Simulation summary

Formula & Case & Method & Remark & Result \\
\hline
tetragonal (P42/nmc) ZrO2 with Mg on 3.12% of the cation sites and compensating vacancies on 1.56% of the O sites & clamped to the polar phase's (001) plane at -3% biaxial strain, in its own lowest orientation, one quasi-random Zr31MgO63 cell & r2SCAN+rVV10 & - & effective coordination number (ECN) of Mg 5.2; mean Mg bond length 2.089 Å; effective coordination number (ECN) of Zr 6.7; mean Zr bond length 2.139 Å; effective coordination number (ECN) of O 3.4; mean O bond length 2.138 Å \\
Mg-substituted polar orthorhombic Hf0.5Zr0.5O2 with Mg on 3.12% of cation sites and 1.56% of the O sites vacant to compensate it & (001)-oriented film at +2% biaxial strain, single Zr16Hf15MgO63 special quasirandom structure & r2SCAN+rVV10 & - & effective coordination number (ECN) of Mg 5.1; mean Mg bond length 2.091 Å; effective coordination number (ECN) of Hf 6.6; mean Hf bond length 2.139 Å; effective coordination number (ECN) of Zr 6.5; mean Zr bond length 2.153 Å \\
polar orthorhombic (Pca21) HfO2 with Mg on 3.12% of the cation sites and compensating vacancies on 1.56% of the O sites & clamped to the polar phase's (111) plane at +2% biaxial strain, in its own lowest orientation, one quasi-random Hf31MgO63 cell & r2SCAN+rVV10 & - & effective coordination number (ECN) of Mg 5.4; mean Mg bond length 2.121 Å; effective coordination number (ECN) of Hf 6.6; mean Hf bond length 2.137 Å; effective coordination number (ECN) of O 3.4; mean O bond length 2.137 Å \\
Be-substituted rocksalt MgO (2 Be_Mg per 16-f.u. cell) & (111) thin film with +2% in-plane biaxial strain, single quasirandom configuration, P1 space group & r2SCAN+rVV10 & not checked against measurements & ECN of Mg 5.8; maximum displacement d_max of Mg from its ideal site 0.14 Å; maximum displacement d_max of O from its ideal site 0.22 Å \\